r2SCAN+D3(BJ) run on Ga4Te3Se (space group P3m1), +2% uniaxial strain along [0001] finished: reciprocal of the direction-averaged inverse hole effective mass = 0.308 m_0
GW (G0W0 from PBEsol) run on LaAlO3 (space group I4/mcm) finished: theoretical energy gap = 4.98 eV; vs experiment: LaAlO3 (amorphous): band gap 5.6 eV
r²SCAN run on Cs2I6InK (space group Fm-3m), (001) biaxial strain, ε = +1.2% finished: electron effective mass m* = 0.38 m_0
PBE+U run on Co4LiMn3O12 (space group Im-3) finished: magnetic moment = 0.90 Bohr magnetons per atom